First-principles data

r2SCAN meta-GGA predicts that the magnesium-sodium pair (Mg_Si–Naᵢ) in quartz (SiO₂) (space group No. 154) (charge -1, atom: Mg with 4 O at 1.84 to 1.94 Å and 1 Na at 2.63 Å, part of the defect) has a QTAIM atomic charge of Mg in the ground state of 1.67 e. r2SCAN meta-GGA predicts that the magnesium-nitrogen pair (MgIn–NP) in ZB InP (charge -1, atom: Mg with 1 N at 2.10 Å and 3 P at 2.57 Å, part of the defect) has a QTAIM atomic charge of Mg in the ground state of 1.58 e. r2SCAN meta-GGA predicts that magnesium interstitial migration in TaB₂ (space group No. 191) has a Bader charge on Mg at the saddle point of 1.52 e, a magnetic moment of Mg at the transition state of 0 μ_B, a relaxation volume ΔV_rel at the transition state of 22.1 Å³, a nearest magnesium-boron distance at the transition state of 1.91 angstrom and a nearest magnesium-tantalum distance at the transition state of 2.23 angstrom. r2SCAN meta-GGA predicts that vacancy-mediated migration of magnesium in ZrSi₂ (space group No. 63) (Si-site substitution with a V_Si partner, c < a < b setting) has a Bader charge on Mg at the saddle point of 1.50 e, a magnetic moment of Mg at the transition state of 0 μ_B, a relaxation volume ΔV_rel at the transition state of 4.1 Å³, a nearest magnesium-silicon distance at the transition state of 2.66 angstrom and a nearest magnesium-zirconium distance at the transition state of 2.87 angstrom.